First-principles data

cubic Fe3Sb (Pm-3m) | PBEsol | magnetization M 1.75 Bohr magnetons per atom
monoclinic TiPtNi2Si4 (Pm) | PBEsol | DOS within ~0.2 eV of E_F 0.447 states/eV per atom
KNaNb2O6 (R3m), +1.2% shear strain between [0001] and [1-100] | r2SCAN | electron band mass 0.79 m₀
rhombohedral PbSnI6 (R3) | PBE+D3 | enthalpy of formation -0.76 eV per atom
anatase (TiO2), ε_biax = +1.6% in the (100) plane, all other strains zero | r2SCAN | electron band mass 0.66 m₀; vs observed: unstrained TiO2 (anatase, I41/amd): electron mass 1 m_e (smallest effective mass, slightly oxygen-deficient)
Pb4C3Ge (Amm2) | SCAN | enthalpy of formation 1.30 eV per atom
tetragonal Mg2SO (P4/mmm) | HSE06@PBE | theoretical E_gap 4.62 eV
trigonal ordered ZnS0.5Se0.5 (P3m1) | r2SCAN | mean atomic volume 21.2 Å³ per atom